DFT results

TASK on r²SCAN geometries predicts that In_Ga-substituted α-Ga$_{2}$O$_{3}$ (R-3c) at an In fraction of 1.56% on the Ga site, 6.5×10²⁰ cm⁻³ (periodic array of neutral dopants, at the undoped r2SCAN lattice, no spin-orbit coupling) (remark: the same calculation in HSE06 missed its lab check) has a computed doping-induced band gap change between the host-like band edges of 0.004 eV. TASK on r²SCAN geometries predicts that ZnTe (F-43m) with Al on 1.56% of the Zn sites (2.8×10²⁰ cm⁻³) (periodic array of neutral dopants, at the undoped r2SCAN+rVV10 lattice, no spin-orbit coupling) (remark: the same calculation in HSE06 missed its lab check) has a computed doping-induced band gap change between the host-like band edges of -0.016 eV. HSE06 on r²SCAN geometries predicts that diamond (Fd-3m structure) in which silicon substitutes for 1.56% of the carbon atoms (2.8×10²¹ impurities per cubic centimeter) (periodic array of neutral dopants, at the undoped r2SCAN lattice, no spin-orbit coupling) (remark: this method missed its lab check; other states lie between the host-like edges) has a computed doping-induced band gap change between the host-like band edges of -0.181 eV. TASK on r²SCAN geometries gives P-4m2 Si$_{3}$Ge with 7.5×10²⁰ V atoms/cm³ occupying 2.08% of the Si positions (ordered alloy, periodic array of neutral dopants, site beside 2 Si and 2 Ge, at the undoped r2SCAN lattice, site symmetry mm2, no spin-orbit coupling) (remark: not checked against measurements; another form is close in energy, and other methods may prefer it) a computed doping-induced band gap change between the host-like band edges of 0.243 eV.